Computed values

1. Li3Nb2Ir3B [R3m, #160]: DFT (PBEsol) density 11.38 g/cm³, mean distance to the nearest neighbour 2.164 Å, lattice constant a 5.557 Å, lattice constant c 13.00 Å, mean distance from the Nb site to its first shell of neighbours 2.756 Å
2. InGaBi2 [P3m1]: DFT (PBEsol) density 7.196 g/cm³, mean distance to the nearest neighbour 2.789 Å, lattice constant a 4.600 Å, lattice constant c 7.587 Å, mean distance from the Bi site to its 4 nearest neighbours 2.828 Å
3. HfNbV2O8 [C2/m], spins alternating (110) planes: DFT (PBE) density 6.138 g/cm³, mean distance to the nearest neighbour 1.975 Å
4. AuCdIn8 [C222]: DFT (PBEsol) density 8.133 g/cm³, mean distance to the nearest neighbour 2.846 Å, lattice constant a 6.890 Å, lattice constant b 11.49 Å, lattice constant c 6.332 Å, mean distance from the Au site to its 8 nearest neighbours 2.840 Å
5. TaCo2Al [P4/mmm, #123]: DFT (PBEsol) density 10.85 g/cm³, mean distance to the nearest neighbour 2.500 Å, lattice constant a 2.777 Å, lattice constant c 6.467 Å, mean distance from the Ta site to its 12 nearest neighbours 2.685 Å
6. HfNbSi2 [Cmmm, #65]: DFT (PBE) density 8.143 g/cm³, mean distance to the nearest neighbour 2.642 Å, lattice constant a 3.719 Å, lattice constant b 4.717 Å, lattice constant c 7.616 Å, mean distance from the Nb site to its 12 nearest neighbours 2.874 Å
7. Pb2Bi [P6/mmm, #191]: DFT (PBE) density 10.77 g/cm³, mean distance to the nearest neighbour 3.333 Å, lattice constant a 5.671 Å, lattice constant c 3.450 Å, mean distance from the Pb site to its 11 nearest neighbours 3.539 Å
8. Ga3ScO6 [Cm]: DFT (PBEsol) density 5.205 g/cm³, mean distance to the nearest neighbour 1.879 Å, lattice constant a 12.54 Å, lattice constant b 3.109 Å, lattice constant c 5.884 Å, β of the conventional cell 103.2 °
9. YB6 [Pm-3m, #221]: DFT (r2SCAN) density 3.733 g/cm³, mean distance to the nearest neighbour 1.823 Å, lattice constant a 4.090 Å, mean distance from the Y site to its 24 nearest neighbours 3.004 Å; vs measured: density = 3.7 g/cm³, a = 4.08 Å (CaB6 type)
10. BaSrCr2O6 [Fm-3m, #225], +2% biaxial strain in the (001) plane: DFT (PBEsol) density 6.085 g/cm³, mean distance to the nearest neighbour 2.083 Å, shortest distance from Ba to its first shell of neighbours 2.721 Å, longest distance from Ba to its first shell of neighbours 2.770 Å, strain normal to the (001) plane -1.613 %
11. Ag2MnV3O8 [R3m]: DFT (PBE) (remark: not the ground state) density 5.513 g/cm³, mean distance to the nearest neighbour 1.990 Å, lattice constant a 5.789 Å, lattice constant c 17.17 Å, mean distance from the Ag site to its first shell of neighbours 2.370 Å
12. Cd2SbBr [P3m1, #156], at 8 GPa: PBE+D3(BJ) density 7.129 g/cm³, mean distance to the nearest neighbour 2.777 Å, shortest distance from Br to its first shell of neighbours 2.658 Å, longest distance from Br to its first shell of neighbours 2.921 Å, change in volume -17.63 %
13. CaH2 [P4_2/nmc, #137], at 16 GPa: DFT (PBE) density 2.218 g/cm³, mean distance to the nearest neighbour 2.170 Å, shortest distance from Ca to another atom 2.170 Å; vs measured: CaH2 (distorted PbCl2 type, Pnma) at ambient pressure: density = 1.9 g/cm³
14. PdMnTe2Se2 [P2/m]: DFT (PBEsol) density 7.282 g/cm³, mean distance to the nearest neighbour 2.514 Å, lattice constant a 5.426 Å, lattice constant b 3.609 Å, lattice constant c 6.691 Å, β of the conventional cell 90.73 °
15. MgZnPI [P3m1, #156]: DFT (PBEsol) density 3.698 g/cm³, mean distance to the nearest neighbour 2.441 Å, lattice constant a 4.275 Å, lattice constant c 7.025 Å, mean distance from the P site to its 4 nearest neighbours 2.411 Å
16. BaCaMn2O6 [P-6m2, #187]: DFT (PBE) density 4.877 g/cm³, mean distance to the nearest neighbour 2.087 Å, lattice constant a 5.547 Å, lattice constant c 4.898 Å, mean distance from the Ca site to its 12 nearest neighbours 2.886 Å